Simulation summary

In₅ScN₆ (space group P31m), same cell size and shape as In₅AlN₆ / PBEsol / polycrystalline shear modulus in the Voigt-Reuss-Hill approximation 46.20 GPa / aggregate Young's modulus Y (VRH) 127.2 GPa / C11 240.2 GPa / C12 149.1 GPa / C13 133.2 GPa
BaCuRuAs2 (space group I-4m2) / PBEsol / density of electronic states g(E) within roughly 0.2 eV on either side of the Fermi level 0.729 states/eV per atom